Calculated properties

Ca2CrN3(100) surface [P-1], 9.4 Å film
functional: HISS
calculated smallest direct gap: 2.625 eV

In3Al2P4As [Imm2], (010) surface, 4.1 Å film
functional: PBEsol
calculated smallest direct gap: 1.606 eV

MgAg2SiS4 [I-42m], (100) surface, 11.0 Å film
functional: HSE06
calculated smallest direct gap: 2.762 eV

PbGe2Br6 [C2/m], free-standing 2D crystal, 1 layer
functional: r2SCAN
calculated smallest direct gap: 3.047 eV